DFT results

Crystal & Symmetry & Case & Functional & Remark & Substitution energy [eV] \\
\hline
tetragonal LiFeP & No. 129 & platinum on the iron site, 1 of 8 replaced & r2SCAN+rVV10 & doubtful: it includes the strain energy of another functional's geometry & -0.58 \\
rhombohedral Hg$_2$AsI & No. 160 & germanium on the arsenic site, 1 of 7 replaced & SevenNet-0 (machine-learned potential) & - & 0.40 \\
orthorhombic Ag$_{11}$CuSn$_4$ & No. 42 & gallium on the tin site (site 1 of 2), 1 of 8 replaced & MACE-MPA-0 (machine-learned potential) & - & 0.04 \\
GeSi3 & P3m1 & Mg substituting for Si (site 5 of 9), 1 in 27 & MACE-MPA-0 (machine-learned potential) & - & 1.20 \\
monoclinic In$_2$GaAl$_3$N$_6$ & No. 8 & germanium on the aluminum site (site 1 of 3), 1 of 9 replaced & MACE-MPA-0 (machine-learned potential) & - & 2.38 \\
tetragonal PbGe$_3$ & No. 115 & arsenic on the lead site, 1 of 8 replaced & DFT-PBEsol & - & -0.30 \\
trigonal ordered MoSSe$_{0.5}$Te$_{0.5}$ & No. 156 & aluminum on the molybdenum site (site 4 of 4), 1 of 12 replaced & DFT (LDA) & - & 2.50 \\
rhombohedral ordered AlP$_{0.5}$As$_{0.5}$ & No. 160 & sulfur on the arsenic site, 1 of 7 replaced & PBE+D3 & doubtful: it includes the strain energy of another functional's geometry & -0.27 \\